Computed values

Crystal, Symmetry, Case, Method, Remark, Mean distance between the copper site and the 2 closest atoms [Å]
monoclinic CsK2Cu3C6, No. 12, -, HSE06, -, 1.857
CuBi2S4, C2/m, -, r2SCAN, -, 2.262
monoclinic CuNiO2, No. 15, -, r2SCAN, -, 1.832
monoclinic PdCu2F5, No. 12, lattice parameters set to PdAg2F5 values, PBEsol, doubtful, 1.872